{"compound": "La6AuIn", "space_group": "I4/mmm", "method": "DFT (r2SCAN)", "imaginary dielectric function ε_2 (interband only) at 3 eV": 8.3, "imaginary dielectric function ε_2 (interband only) at 5 eV": 4.7}